amorphous Ti47Zn27Ta15Ge11 oxide was studied in DFT-r2SCAN (remark: a learned potential made the glass), where its static dielectric constant equals 20.2.

Within DFT-r2SCAN, melt-quenched amorphous TiZrHfOx (Ti:Zr:Hf = 59:22:19) (remark: a learned potential made the glass) is found to have a static dielectric constant of 25.6.

Within DFT-r2SCAN, melt-quenched amorphous Al₀.₅₁Zr₀.₃La₀.₁₉O₁.₆₅ (remark: a learned potential made the glass) is found to have a static dielectric constant of 15.2.

Within DFT-r2SCAN, melt-quenched amorphous hafnium zirconium yttrium oxynitride (Hf₀.₄₄Zr₀.₃₅Y₀.₂₁O₁.₆₇₆N₀.₁₄₆) (remark: a learned potential made the glass) is found to have a static dielectric constant of 21.8.

melt-quenched amorphous Bi₀.₅₁Pb₀.₄₉O₁.₂₅ was studied in DFT-r2SCAN (remark: a learned potential made the glass), where its static dielectric constant equals 20.7.

Within DFT-r2SCAN, melt-quenched amorphous Ta₀.₅₇Hf₀.₃₆Si₀.₀₇O₂.₂₉ (remark: a learned potential made the glass) is found to have a static dielectric constant of 16.0.

amorphous Zr63Ta27Hf10 oxide was studied in DFT-r2SCAN (remark: a learned potential made the glass), where its static dielectric constant equals 22.0.

Within DFT-r2SCAN, amorphous Si58Al16Ti15B11 oxide (remark: a learned potential made the glass) is found to have a static dielectric constant of 5.15.

Within DFT-r2SCAN, melt-quenched amorphous Al₀.₄₉Si₀.₂₈Hf₀.₂₃O₁.₇₅ (remark: a learned potential made the glass) is found to have a static dielectric constant of 8.90.

Within DFT-r2SCAN, melt-quenched amorphous silicon lanthanum zirconium aluminum oxynitride (Si₀.₅₈La₀.₁₈Zr₀.₁₅Al₀.₀₉O₁.₀₉₃N₀.₅₁₄) (remark: a learned potential made the glass) is found to have a static dielectric constant of 13.6.

Within DFT-r2SCAN, amorphous Zn36In35Ga23Zr6 oxide (remark: a learned potential made the glass) is found to have a static dielectric constant of 14.9.

melt-quenched amorphous Zr₀.₉Al₀.₁Ox was studied in DFT-r2SCAN (remark: a learned potential made the glass), where its static dielectric constant equals 21.3.

amorphous Ta52Zr48 oxide was studied in DFT-r2SCAN (remark: a learned potential made the glass), where its static dielectric constant equals 20.6.

amorphous Si71Sr20B9 oxide was studied in DFT-r2SCAN (remark: a learned potential made the glass), where its static dielectric constant equals 5.51.

Within DFT-r2SCAN, melt-quenched amorphous In₀.₃₈Zn₀.₃₆Al₀.₂₆O₁.₃₂ (remark: a learned potential made the glass) is found to have a static dielectric constant of 12.0.

melt-quenched amorphous In₀.₅₂Al₀.₂₄Sn₀.₂₄O₁.₆₂ was studied in DFT-r2SCAN (remark: a learned potential made the glass), where its static dielectric constant equals 15.2.

Within DFT-r2SCAN, melt-quenched amorphous Ti₀.₈₁Nb₀.₁₉Ox (remark: a learned potential made the glass) is found to have a static dielectric constant of 29.0.

melt-quenched amorphous Se₀.₅₅Ge₀.₂₅Sb₀.₁₄Ga₀.₀₆ was studied in DFT-r2SCAN (remark: a learned potential made the glass), where its static dielectric constant equals 21.7.

Within DFT-r2SCAN, melt-quenched amorphous Ta₀.₇₄Ge₀.₂₆O₂.₃₇ (remark: a learned potential made the glass) is found to have a static dielectric constant of 14.9.

Within DFT-r2SCAN, melt-quenched amorphous Al₀.₈₂Ta₀.₁₈Ox (remark: a learned potential made the glass) is found to have a static dielectric constant of 10.1.

amorphous Si57H43 at 1.748 g/cm³ was studied in DFT-r2SCAN (remark: a learned potential made the glass), where its static dielectric constant equals 8.57.

melt-quenched amorphous Sn₀.₆₈Al₀.₂₃Zn₀.₀₉O₁.₈ was studied in DFT-r2SCAN (remark: a learned potential made the glass), where its static dielectric constant equals 14.7.

melt-quenched amorphous Se₀.₅₅Sb₀.₄₅ was studied in DFT-r2SCAN (remark: a learned potential made the glass), where its static dielectric constant equals 25.5.

amorphous Ge37In20S30Te13 was studied in DFT-r2SCAN (remark: a learned potential made the glass), where its static dielectric constant equals 28.7.

Within DFT-r2SCAN, melt-quenched amorphous aluminum hafnium zirconium oxynitride (Al₀.₄₃Hf₀.₂₉Zr₀.₂₈O₁.₅₇₉N₀.₁₃₇) (remark: a learned potential made the glass) is found to have a static dielectric constant of 16.9.

Within DFT-r2SCAN, amorphous Ge78Si22 oxide (remark: a learned potential made the glass) is found to have a static dielectric constant of 5.26.

Within DFT-r2SCAN, melt-quenched amorphous Hf₀.₅₉Al₀.₃Ti₀.₁₁O₁.₈₅ (remark: a learned potential made the glass) is found to have a static dielectric constant of 16.1.

amorphous Sb23Ge9Se68 was studied in DFT-r2SCAN (remark: a learned potential made the glass), where its static dielectric constant equals 15.6.

amorphous Hf50Y25Al17Si8 oxide was studied in DFT-r2SCAN (remark: a learned potential made the glass), where its static dielectric constant equals 15.8.

Within DFT-r2SCAN, melt-quenched amorphous Zr₀.₅₉Si₀.₃₂Al₀.₀₉O₁.₉₆ (remark: a learned potential made the glass) is found to have a static dielectric constant of 13.6.

Within DFT-r2SCAN, amorphous Al60Si27Ca13 oxynitride with 49% N (remark: a learned potential made the glass) is found to have a static dielectric constant of 9.66.

Within DFT-r2SCAN, melt-quenched amorphous aluminum strontium oxynitride (Al₀.₆₈Sr₀.₃₂O₀.₉₅₈N₀.₂₅₅) (remark: a learned potential made the glass) is found to have a static dielectric constant of 10.6.